Calculated properties

Pt6Ag2Zn (Fmmm), +1.2% biaxial strain in the (001) plane by HISS → near-Fermi-level density of states (DOS, window half-width ≈ 0.2 eV) 0.452 states/eV per atom, E(ε) − E(0) 3.600 meV per atom, mean in-plane stress (negative in compression) 3.038 GPa
V₂NbSi (Ama2), -0.5% biaxial strain in the (100) plane by DFT (r2SCAN) → near-Fermi-level density of states (DOS, window half-width ≈ 0.2 eV) 1.142 states/eV per atom, E(ε) − E(0) 0.530 meV per atom, mean in-plane stress (negative in compression) -1.903 GPa
NbTiSb (I4/mmm) by MS0 → near-Fermi-level density of states (DOS, window half-width ≈ 0.2 eV) 0.663 states/eV per atom, energy difference ΔE with respect to the I4mm phase -52.74 meV per atom
NpP (Fm-3m) by DFT (r2SCAN) → near-Fermi-level density of states (DOS, window half-width ≈ 0.2 eV) 1.214 states/eV per atom, avg. Fermi velocity v_F 1.501 10⁵ m/s, DOS spin polarization near E_F 80.90 %, largest on-site spin moment 3.407 μB; vs observed: ordered moment = 1.8 μB (NaCl type, for Np, smaller of two moments in 3+3- structure)
hexagonal close-packed molybdenum by HSE03 → near-Fermi-level density of states (DOS, window half-width ≈ 0.2 eV) 0.929 states/eV per atom, avg. Fermi velocity v_F 6.507 10⁵ m/s
AuCo₇ (Fm3̄m), on the lattice of Co7Cu by PBEsol+SOC → near-Fermi-level density of states (DOS, window half-width ≈ 0.2 eV) 1.141 states/eV per atom, largest on-site spin moment 1.613 μB, maximum absolute local orbital moment 0.066 μB
CrAs₂Se₆ (R3), +2.4% biaxial strain in the (0001) plane by DFT (LDA) (remark: doubtful: the run may have ended in a false, metastable or unconverged electronic or spin state) → near-Fermi-level density of states (DOS, window half-width ≈ 0.2 eV) 1.149 states/eV per atom, largest on-site spin moment 0.000 μB
Cu₂Al₂Rh (P4/m), -1% biaxial strain in the (001) plane by mBEEF (remark: doubtful: it relaxed to a cell whose proportions differ from the given one's by over 8%) → near-Fermi-level density of states (DOS, window half-width ≈ 0.2 eV) 0.337 states/eV per atom, E(ε) − E(0) 4.661 meV per atom, mean in-plane stress (negative in compression) -1.751 GPa
In₂Ta₃Zr₃ (I4mm) by AM05 → near-Fermi-level density of states (DOS, window half-width ≈ 0.2 eV) 0.806 states/eV per atom
1T-silicon ditelluride, -1.2% uniaxial strain along [1-100] by DFT (LDA) → near-Fermi-level density of states (DOS, window half-width ≈ 0.2 eV) 0.456 states/eV per atom, avg. Fermi velocity v_F 5.802 10⁵ m/s, E(ε) − E(0) 0.747 meV per atom, uniaxial stress σ (positive in tension) -0.733 GPa
Zn₄RuLu (F4̄3m) by rev-vdW-DF2 (remark: doubtful: the average over energy may be far from the value at the Fermi level itself, and can even change the other way) → near-Fermi-level density of states (DOS, window half-width ≈ 0.2 eV) 0.611 states/eV per atom
Sn₂CdCa₄ (R3̄m) by hybrid DFT (HSE06) → near-Fermi-level density of states (DOS, window half-width ≈ 0.2 eV) 0.119 states/eV per atom